## CaIrGaSi [No. 160], on the lattice of CaIrGaAl
r2SCAN results
average nearest-neighbour interatomic distance: 2.665 angstrom
average Si-site bond length (6 nearest neighbors): 2.633 angstrom

## CdSc2ZrO [No. 123], on the lattice of MgSc2ZrO
r2SCAN results
average nearest-neighbour interatomic distance: 2.414 angstrom
average Cd-site bond length (12 nearest neighbors): 3.166 angstrom

## LaScNiCu [No. 38], on the lattice of LaYNiCu
r2SCAN results
average nearest-neighbour interatomic distance: 2.681 angstrom
average Sc-site bond length (7 nearest neighbors): 2.940 angstrom

## Y2RhGe [Amm2], on the lattice of Y2AuGe
r2SCAN results
average nearest-neighbour interatomic distance: 2.852 angstrom
average Rh-site bond length (9 nearest neighbors): 2.974 angstrom

## Ir5Ni [P4/mmm], +2% biaxial strain in the (110) plane, other dimensions held
r2SCAN results
average nearest-neighbour interatomic distance: 2.670 angstrom
minimum first-shell distance around Ni: 2.622 angstrom
distance from nickel to the furthest atom in its first coordination sphere: 2.736 angstrom

## K3In2Br5 [No. 139], +3.38% shear strain between [110] and [001]
HSE06 results
average nearest-neighbour interatomic distance: 3.332 angstrom
minimum first-shell distance around K: 3.327 angstrom
distance from potassium to the furthest atom in its first coordination sphere: 3.345 angstrom

## famatinite-type Cu3AsSe4, +4.5% shear strain between [110] and [001]
r2SCAN results
average nearest-neighbour interatomic distance: 2.384 angstrom
minimum first-shell distance around Se: 2.373 angstrom
distance from selenium to the furthest atom in its first coordination sphere: 2.492 angstrom

## Ir2SnPb3 [Pn-3m], +1.5% shear strain between [001] and [110]
r2SCAN results
average nearest-neighbour interatomic distance: 2.840 angstrom
minimum first-shell distance around Ir: 2.837 angstrom
distance from iridium to the furthest atom in its first coordination sphere: 2.862 angstrom